{"formula": "B4N3As", "sg": "P3m1", "case": "+2.4% biaxial strain in the (0001) plane, other dimensions held", "xc": "BLYP", "DOS within ~0.2 eV of E_F [states/eV per atom]": 0.074, "ΔE vs. the undeformed cell [meV atom⁻¹]": 14.15, "⟨σ_∥⟩ (tension positive) [GPa]": 11.32}
{"formula": "trigonal Zn6S5Te", "sg": "P3m1, #156", "xc": "Stillinger-Weber (force field)", "volume [Å³/atom]": 21.5}
{"formula": "W3Rh", "sg": "Fm-3m", "xc": "MS2", "ΔE_f [eV per atom]": 0.26}
{"formula": "β-cristobalite SiO2", "sg": "I-42d, #122", "xc": "OFR2", "calculated band gap E_g [eV]": 5.90, "lab value": "SiO2 (phase not stated): band gap = 9.0 eV (indirect)"}